First-principles data

amorphous InGaZnO4, Ga atom (bonded to 4 O; 3.49 Å from the defect) at an O vacancy holding two H (charge 0; as two H on metals; the missing O was bonded to 2 Ga and 1 Zn; nearest metals Ga at 1.7 Å, Ga at 1.9 Å, Zn at 2.0 Å, Zn at 3.8 Å and In at 3.9 Å) by HSE06 on r2SCAN geometries (remark: such values missed their lab check; a learned potential made the glass) -> quadrupole coupling C_Q of ⁷¹Ga 11.4 MHz
amorphous InGaZnO_x (In/Ga/Zn molar ratio 1/3/2), Ga atom (bonded to 4 O; 3.87 Å from the defect) at interstitial H (charge -1; as H on metal; nearest metals Ga at 1.6 Å, Ga at 2.4 Å, Zn at 2.4 Å, Ga at 2.8 Å and Zn at 2.9 Å) by LAK on r2SCAN geometries (remark: such values missed their lab check; a learned potential made the glass; usually not the lowest form at this charge; includes a lasting rearrangement of the glass) -> quadrupole coupling C_Q of ⁷¹Ga 15.6 MHz
amorphous In-Ga oxide (In:Ga = 1:5), Ga atom (bonded to 6 O; 3.66 Å from the defect) at an O vacancy holding one H (charge -1; as H on metal; the missing O was bonded to 1 In and 3 Ga; nearest metals Ga at 1.5 Å, Ga at 2.1 Å, Ga at 2.1 Å, In at 2.3 Å and In at 3.5 Å) by r2SCAN (remark: such values missed their lab check; a learned potential made the glass; metals trap two of the electrons, and in HSE06 such forms are almost never as stable as charge +1) -> quadrupole coupling C_Q of ⁷¹Ga -16.3 MHz, field-gradient asymmetry η 0.70
amorphous oxide of In and Ga in the atomic ratio 1:1, Ga atom (bonded to 5 O at 1.82 to 2.22 Å), quenched sample no. 2, free of defects by r2SCAN (remark: such values missed their lab check; a learned potential made the glass; the sign means little, as η is near 1) -> quadrupole coupling C_Q of ⁷¹Ga -23.0 MHz, field-gradient asymmetry η 0.94
amorphous In-Ga-Zn oxide (In:Ga:Zn = 3:1:1), Ga atom (bonded to 4 O at 1.80 to 1.86 Å), defect-free, quenched sample 1 by HSE06 on r2SCAN geometries (remark: such values missed their lab check; a learned potential made the glass) -> quadrupole coupling C_Q of ⁷¹Ga -14.9 MHz
amorphous oxide of Ga and Zn in the atomic ratio 5:1, Ga atom (bonded to 5 O; 3.48 Å from the defect) at interstitial H (charge -1; as a hydroxyl; nearest metals Ga at 2.3 Å, Zn at 2.4 Å, Ga at 2.5 Å, Ga at 2.6 Å and Ga at 2.7 Å) by LAK on r2SCAN geometries (remark: such values missed their lab check; a learned potential made the glass; metals trap two of the electrons, and in HSE06 such forms are almost never as stable as charge +1; includes a lasting rearrangement of the glass) -> quadrupole coupling C_Q of ⁷¹Ga 12.1 MHz
amorphous InGaZnO_x (In/Ga/Zn molar ratio 1/2/1), Ga atom (bonded to 4 O at 1.81 to 1.89 Å) (the 2nd highest in coupling of 3 such), quenched sample no. 4, free of defects by r2SCAN (remark: such values missed their lab check; a learned potential made the glass) -> quadrupole coupling C_Q of ⁷¹Ga -12.5 MHz, field-gradient asymmetry η 0.76
amorphous InGaZnO_x (In/Ga/Zn molar ratio 1/4/1), Ga atom (bonded to 5 O; 3.94 Å from the defect) at interstitial H (charge -1; as H on metal; nearest metals In at 1.9 Å, In at 2.0 Å, Zn at 2.8 Å, In at 2.9 Å and Ga at 3.2 Å) by HSE06 on r2SCAN geometries (remark: such values missed their lab check; a learned potential made the glass; usually not the lowest form at this charge) -> quadrupole coupling C_Q of ⁷¹Ga 15.9 MHz
am-Ga2O3, Ga atom (bonded to 5 O; 3.05 Å from the defect) at an O vacancy (charge 0; the missing O was bonded to 2 Ga; nearest metals Ga at 1.3 Å, Ga at 1.6 Å, Ga at 3.0 Å, Ga at 3.5 Å and Ga at 3.7 Å) by r2SCAN (remark: such values missed their lab check; a learned potential made the glass; includes a lasting rearrangement of the glass) -> quadrupole coupling C_Q of ⁷¹Ga 22.5 MHz, field-gradient asymmetry η 0.77
amorphous InGaZnO_x (In/Ga/Zn molar ratio 2/1/1), Ga atom (bonded to 4 O; 3.32 Å from the defect) at an O vacancy holding one H (charge -1; as H on metal; the missing O was bonded to 1 In, 1 Ga and 1 Zn; nearest metals In at 2.2 Å, In at 2.6 Å, Ga at 3.3 Å, Zn at 3.6 Å and Ga at 3.8 Å) by HSE06 on r2SCAN geometries (remark: such values missed their lab check; a learned potential made the glass; it may ionize in a larger cell; metals trap two of the electrons, and in HSE06 such forms are almost never as stable as charge +1; includes a lasting rearrangement of the glass) -> quadrupole coupling C_Q of ⁷¹Ga -20.5 MHz
amorphous oxide of Ga and Zn in the atomic ratio 1:1, Ga atom (bonded to 4 O; 3.02 Å from the defect) at interstitial H (charge -1; as a hydroxyl; nearest metals Ga at 2.5 Å, Ga at 2.5 Å, Zn at 2.5 Å, Zn at 2.6 Å and Zn at 2.8 Å) by HSE06 on r2SCAN geometries (remark: such values missed their lab check; a learned potential made the glass; metals trap two of the electrons, and in HSE06 such forms are almost never as stable as charge +1) -> quadrupole coupling C_Q of ⁷¹Ga -7.7 MHz